First-principles data

## lone C ad-atom on Ir(111)
r2SCAN+rVV10 results
distance to the nearest Ir atom (at the easiest hop's saddle): 1.85 Å
height above the clean surface's outermost atom (at the easiest hop's saddle): 1.26 Å
Bader charge (at the easiest hop's saddle): -0.42 e
magnitude of its Hirshfeld spin moment (at the easiest hop's saddle): 0.00 μB

## single W adatom on a single pseudomorphic layer of Ir on Ru(0001)
r2SCAN+rVV10 results
remark: the added element's arrangement is assumed
distance to the nearest Ir atom (at the easiest hop's saddle): 2.29 Å
height above the clean surface's outermost atom (at the easiest hop's saddle): 1.75 Å
Bader charge (at the easiest hop's saddle): 0.81 e
magnitude of its Hirshfeld spin moment (at the easiest hop's saddle): 0.00 μB

## Ru monomer on Cu(111) with a quarter of the first-layer atoms replaced by Ir
r2SCAN+rVV10 results
remark: the added element's arrangement is assumed
distance to the nearest Ir atom (at its lowest site): 2.36 Å
height above the clean surface's outermost atom (at its lowest site): 1.89 Å
Bader charge (at its lowest site): 0.22 e
magnitude of its Hirshfeld spin moment (at its lowest site): 2.59 μB

## one Rh ad-atom on Rh(111) covered by 1.0 ML of pseudomorphic Ir
GGA-PBEsol results
remark: the added element's arrangement is assumed
distance to the nearest Ir atom (at its lowest site): 2.48 Å
height above the clean surface's outermost atom (at its lowest site): 1.97 Å
Bader charge (at its lowest site): 0.10 e
magnitude of its Hirshfeld spin moment (at its lowest site): 0.00 μB
energy in the hcp hollow less that in the fcc hollow: 0.014 eV